Computed values

1. amorphous In-Ga-Zn oxide (In:Ga:Zn = 4:1:1), In atom (bonded to 6 O; 2.42 Å from the defect) at an O vacancy with one H 4.2 Å away (charge -1; as H on metal; the missing O was bonded to 1 In and 2 Ga; the metals nearest to the vacant site are Zn at 1.7 Å, In at 1.8 Å, In at 2.3 Å, In at 2.4 Å and Ga at 3.5 Å): LAK on r²SCAN geometries (remark: such values missed their lab check, which had only other elements; a learned potential made the glass; metals trap two of the electrons, and in HSE06 such forms are almost never as stable as charge +1) ¹¹⁵In C_Q 120 MHz
2. a-LaAlO3, reaction Al-O + CH3OH → Al-OCH3 + H-O of one molecule with one Al-O bond, single site picked for low TS energy, d(Al–O) = 1.72 Å, attacked Al coordination 4 O, leaving O coordination 1 Al + 2 La, angles to the bond at that O = 103°, 143°: PBE0-D3(BJ) on r²SCAN+rVV10 geometries (remark: not checked against measurements; a learned potential made the glass; other bonds change too; the search is unsure in glasses with a metal) energy of the unreacted molecule adjacent to the bond vs. the isolated molecule and guest-free glass 0.05 eV
3. Rh(CH2CHCH2)(CO)2 on Rh(211) with 7.5 preadsorbed CO per nm², A = 1.07 nm²: optB88-vdW//rev-vdW-DF2 (remark: the same calculation in rev-vdW-DF2 missed its lab check on clean surfaces; the layer rearranges into a higher form than its reference, and a lower one may exist) chemisorption or physisorption energy (negative if bound) -2.40 eV
4. single interstitial Ni atom in a-ZrO2, charge state 0, averaged over the lowest-energy site in each cell: DD-PBE0 on r²SCAN geometries (remark: not checked against measurements; a learned potential made the glass) solution energy with a gas-phase Ni atom as reference -2.14 eV
5. (110)-oriented CuBr surface, reaction Cu(TMEDA)* + Br* → Cu vacancy + CuBr(TMEDA)(g) (TMEDA = tetramethylethylenediamine) at a top Cu atom (originally bonded to 3 Br), cell area 1.78 nm²: rev-vdW-DF2//r²SCAN+rVV10 (remark: not checked against measurements; the whole slab distorted, so it may not be the real surface) etch product desorption energy 1.64 eV
6. the reaction CoI2* → CoI* + I* on Co/Si-terminated CoSi2(110): rev-vdW-DF2 (remark: DFT didn't follow the whole path) breaking Co-I bond distance at the TS 2.76 angstrom, transition-state imaginary-mode wavenumber with immobile slab atoms, sign dropped 56 1/cm, net charge on the adsorbate at the saddle point (Bader partitioning) -0.43 e, ZPE correction to the forward barrier -0.01 eV
7. bare Au(111) surface, ordered monolayer of the sulfonic acid C10H5F17O3S (R-SO3H → RSO3* + ½ H2, R = 1H,1H,2H,2H-perfluorodecyl), molecules packed at 3.43 per nm², 1 to a cell: rev-vdW-DF2 (remark: this kind of calculation missed its lab check; such changes were mostly too negative; without the herringbone reconstruction) work function shift ΔΦ on coating 1.28 eV
8. bare Al(111) surface, ordered monolayer of the phosphonic acid C12H24F3O3P (R-PO(OH)2 → RPO3H* + ½ H2, R = 12,12,12-trifluorododecyl), molecules packed at 4.84 per nm², 1 to a cell: BEEF-vdW on rev-vdW-DF2 geometries (remark: not checked against measurements) φ (uncoated substrate) 4.32 eV
9. grain-boundary diffusion of S in the Σ9 (114)[1-10] symmetric tilt boundary of bcc Mo: RPBE (remark: the same calculation in r2SCAN missed its lab check) E(substitutional S) − E(most stable S state there) 0.39 eV, relative energy of the substitutional S–vacancy pair on Mo sites, referenced to the most stable S state there 1.76 eV, relative energy of the S interstitial or interstitialcy, referenced to the most stable S state there 0.00 eV
10. argutite (germanium oxide), Ru_Ge center, spin magnetic moments of 3 and 2 μB in charge states +1 and 0, respectively: DFT-r2SCAN (remark: such values missed their lab check) Franck–Condon shift dFC in charge state +1, from the geometry of charge state 0 0.64 eV, Huang–Rhys S of the final charge state +1 after a vertical transition at the geometry of charge state 0 9.1, 1D effective phonon energy ħΩ, charge +1, +1/0 CCD 57 meV, Franck–Condon shift dFC in charge state 0, from the geometry of charge state +1 0.65 eV, Huang–Rhys S of the final charge state 0 after a vertical transition at the geometry of charge state +1 9.3, 1D effective phonon energy ħΩ, charge 0, +1/0 CCD 58 meV
11. α-quartz SiO2(10-10) bearing 7.6 vicinal Si-OH per nm², surface O atom (bonded to Si; accepting an H bond from N, accepting an H bond from O; 0.4 Å below the adsorbate-free surface's top heavy atom) beside reacted HNMe2 (turned into C2H8N (with H from the slab, with no bond to the surface)), coverage = 0.76/nm2: r²SCAN on r²SCAN+rVV10 geometries (remark: other products may be lower) ground-state Bader charge of O -1.51 e, net Bader charge of the core-ionized oxygen atom, core-hole charge included -0.84 e
12. an O vacancy with 2 N in place of 2 O beside it near the interface of amorphous HfO2 on amorphous InGa3Zn2O8, 0.2 Å into the amorphous HfO2 from interface 1: TASK (remark: one site in one model; the glass itself may hold the carrier; includes a wider rearrangement of the stack; the defect moves or rebonds away from this site; a nearby site is lower; a lower state of another sort isn't counted; the same calculation in HSE06 missed its lab check) thermodynamic transition level ε(+5/+3) relative to the valence band maximum of amorphous InGa3Zn2O8 0.74 eV
13. OH-terminated amorphous InGaZnO4 (6.9 OH nm⁻²), C atom (bonded to 2 H, N and C) of intact adsorbed (3-dimethylaminopropyl)dimethylindium, coverage = 0.86/nm2: HSE06 ΔSCF on r²SCAN+rVV10 geometries (remark: its lab check passed, but had no case like this; one small patch, and a learned potential made the glass; the surface is metastable, as it has a lower form; partly dissociated, with a bond stretched by over 18%; a bond of the surface opens) C 1s binding energy (referenced to the vacuum level of the adsorbate-free surface, calibrated to one measured line) 290.44 eV
14. aqueous-phase scission of the indium–nitrogen bond in In(OH)2(H2O)-NHIn(OH)2(H2O) (a molecular model for InN) by the HF2⁻ ion, with 3 extra explicit water molecules and 1 M etchant, route where the new group first attaches to the metal: LC-ωPBE-D3(BJ)/SMD//B3LYP-D4 (remark: this method missed its lab check; the metal has fewer neighbors than in many solids, so may react far more easily than its film; the metal may hold too few waters; ωB97M-V's barriers on metals are below measured ones; forms with a further bridge, which can be much lower, were left out) maximum Gibbs energy rise from the reactants or any minimum to a later transition state at 25 °C 62.1 kJ/mol, decadic logarithm of the Eyring–Polanyi rate per bond in s⁻¹ at 25 °C with etchant at 1 mol dm⁻³ 1.9
15. O vacancy close to the interface between SiO2 and 4H-SiC(1-100), d = 4.4 Å from interface 1 into a-SiO2, local coordination 2 × Si: TASK (remark: one site in one model; one charge is only metastable; the same calculation in HSE06 missed its lab check) defect level (+1/0) above EV of 4H-SiC -0.50 eV
16. Si4O5N2 on Si(001), added O atom (bonded to 2 Si at 1.59 to 1.65 Å with an angle of 120°; 0.5 Å into the Si from the interface) at interstitial O (charge 0; 0.5 Å into the Si from the interface) in a stack: DFT-HSE06 (remark: one small model of the interface) IAO-derived net atomic charge q(O) in the ground state -0.90 e
17. SiH2Cl2* → SiH2Cl* + Cl* step on a RhSi(011) surface (MnP type, b < a < c) terminated by Si and precovered with 12.6 Si atoms per nm², A = 1.58 nm²: harmonic transition-state theory on RPBE//rev-vdW-DF2 (remark: the surface itself rearranges; the search may have missed a lower arrangement of the layer) log10 kb (s⁻¹ per site, unit coverages) at 300 °C -1.1
18. the second transition state in the aqueous cleavage of the B-O bond of B(OH)F-OSi(OH)3 (a cluster model of borosilicate glass) by H3PO4 with H3O⁺, 3 further explicit waters, etchant at 1 mol/L, its parts already together, associative path; at this point: B-O breaks and H transfer: ωB97M-V/SMD//B3LYP-D4 B–O(leaving group) Wiberg bond index 0.17, IAO partial charge of the central B 1.03 e, charge of the departing O atom in the intrinsic atomic orbital basis -0.87 e
19. Ge(100)-(2×1) with one OH and one H per dimer, all OH on the same side of the dimer row, reaction O-H* + Si2Cl6 → O-Si(SiCl3)Cl2* + HCl (first ligand exchange; SiCl3 = trichlorosilyl), surface supercell of 1.28 nm²: r²SCAN+rVV10 (remark: this method missed its lab check on barriers; a barrierless path may exist; a lower path may exist) transition-state energy relative to the adsorbed state 0.28 eV, apparent barrier referenced to separated reactants -0.47 eV, backward barrier from the adsorbed products 0.53 eV, maximum uphill energy along the full pathway through desorption, from any state to any later one 0.35 eV
20. self-trapped holes (a peroxide at charge +2) in amorphous In-Ga oxide (In:Ga = 1:5), on atoms within a few Å of an O site at the top of the valence band, originally bonded to Ga at 1.85 Å, Ga at 1.90 Å, In at 2.23 Å: DFT-HSE06 (remark: a learned potential made the glass; not checked against measurements, and a related check on crystals missed; a single hole may be bound too weakly; one site in one model) effective U parameter (correlation energy) -0.60 eV
21. splitting of surface-bound CH3OH into surface-bound CH3O and H on the iridium (211) surface already carrying 1.6 cyclopentadienyl ligands per square nanometer, A = 1.82 nm²: harmonic transition-state theory on RPBE//rev-vdW-DF2 (remark: any barrier to entering the layer is left out) log10(reaction probability per collision from the gas) at 300 °C, site blocking by the layer ignored -6.3
22. a-In–Ga–Zn–O with cation ratio In:Ga:Zn = 3:1:1, O atom (bonded to 4 In; to 3 In without the defect; 2.61 Å from the defect) at interstitial H (charge -1; as H on metal; nearest metals Ga at 1.8 Å, In at 1.9 Å, Zn at 3.0 Å, In at 3.4 Å and In at 3.4 Å): DFT-r2SCAN (remark: such values missed their lab check; a learned potential made the glass; usually not the lowest form at this charge; the sign means little, as η is near 1) ¹⁷O quadrupolar coupling constant C_Q -2.96 MHz, EFG asymmetry parameter η 0.95
23. silicon vacancy near the interface between SiO2 and Si0.75Ge0.25(110) strained to the Si lattice, 6.5 Å inside Si0.75Ge0.25 measured from interface 2, 2 Ge + 2 Si first neighbours, Fermi energy at the top of the Si0.75Ge0.25 valence band, μ_Si referenced to Si: DFT-r2SCAN (remark: one site in one model; a nearby site is lower; a lower state of another sort isn't counted; not checked against measurements) formation energy of the -2 charge state 4.28 eV
24. normal spinel magnesium aluminum oxide, Sn_Mg center: r²SCAN with HSE06 band edges (remark: the host's gap may be too narrow) transition level ε(2+/+) measured from the VBM 4.05 eV, transition level ε(2+/+) measured down from the CBM 3.13 eV, transition level ε(+/0) measured from the VBM 4.61 eV, transition level ε(+/0) measured down from the CBM 2.57 eV
25. niobium metal in #229, pair of hydrogen and oxygen interstitials, 108-atom host supercell: PBEsol on rescaled r²SCAN geometries (remark: not checked against measurements; only an order of magnitude, with no vibrational entropy) log₁₀ K_pair at 100 °C (dilute-limit equilibrium ratio of pair concentration to the product of isolated-solute concentrations, all per host atom) 1.1, log₁₀ K_pair at 400 °C (dilute-limit equilibrium ratio of pair concentration to the product of isolated-solute concentrations, all per host atom) 0.9
26. wurtzite ZnO in P63mc, In on Zn's site next to N on O's site, in its lowest form at each charge: DFT-HSE06 (remark: its two charges lie on unlike sites or axes; not checked against measurements) transition level ε(+/0) measured from the VBM 0.61 eV, ∂(ε(+1/0) − E_VBM)/∂P -14 meV/GPa, ∂(E_CBM − ε(+1/0))/∂P 30 meV/GPa
27. a-In–Ga–Zn–O with cation ratio In:Ga:Zn = 3:2:1, O atom (bonded to 2 In and 2 Ga at 1.90 to 2.27 Å), non-defective cell, melt-quench realization 3: DFT-r2SCAN (remark: such values missed their lab check; a learned potential made the glass; the sign means little, as η is near 1) ¹⁷O quadrupolar coupling constant C_Q 3.12 MHz, EFG asymmetry parameter η 0.91
28. elementary step *SiClCH3 → *SiCH3 + *Cl on the Ni/Si-terminated (010) facet of NiSi in the cell setting with b < a < c: rev-vdW-DF2 (remark: the surface itself rearranges; the barrier may be too low, as DFT didn't follow the whole path) breaking Si-Cl bond distance at the TS 3.03 angstrom, transition-state imaginary-mode wavenumber with immobile slab atoms, sign dropped 53 1/cm, net charge on the adsorbate at the saddle point (Bader partitioning) -0.04 e, ZPE correction to the forward barrier -0.02 eV
29. h-boron nitride in #194, N_B center, at the measured lattice, charge +1, spin 1/2, about D3h symmetry, nucleus: B with 3 N at 1.42 to 1.48 Å, 2.5 Å from the atom with the most spin, mean of 6 alike: DD-PBE0 on HSE06 geometries ¹¹B isotropic HFCC -3.62 MHz, ¹¹B anisotropic hyperfine constant b (A∥ = a + 2b) 0.81 MHz, e²qQ/h for ¹¹B 3.45 MHz, local spin population from Voronoi analysis 0.011 electrons
30. gallium in place of an titanium atom in amorphous TiB2, averaged over the different sites: RPBE on r²SCAN geometries (remark: not checked against measurements; a learned potential made the glass; some hops end in hardly any well; sites were chosen for an easy hop of the host's atom) vacancy exchange barrier with a neighboring Ti vacancy 0.74 eV
31. the gas-phase reaction Cu(iPr-amd) → Cu + iPr-amd, iPr-amd: N,N'-diisopropylacetamidinate: CCSD(T)//PBE0-D3(BJ) (remark: not checked against measurements; the program warned about an electronic state) enthalpy of reaction at 298 K 293.4 kJ/mol
32. adlayer of atomic Al on Al-terminated D023-ZrAl3(110), A = 1.47 nm²: optB88-vdW//rev-vdW-DF2 (remark: not checked against measurements; lies above a mixture of thinner and denser layers in rev-vdW-DF2) average formation energy per adsorbate at a coverage of 4.1 nm⁻², relative to bulk Al 0.08 eV, average formation energy per adsorbate at a coverage of 6.1 nm⁻², relative to bulk Al 0.05 eV, average formation energy per adsorbate at a coverage of 8.2 nm⁻², relative to bulk Al 0.02 eV, average formation energy per adsorbate at a coverage of 10.2 nm⁻², relative to bulk Al 0.00 eV, average formation energy per adsorbate at a coverage of 12.2 nm⁻², relative to bulk Al -0.02 eV, average formation energy per adsorbate at a coverage of 14.3 nm⁻², relative to bulk Al 0.01 eV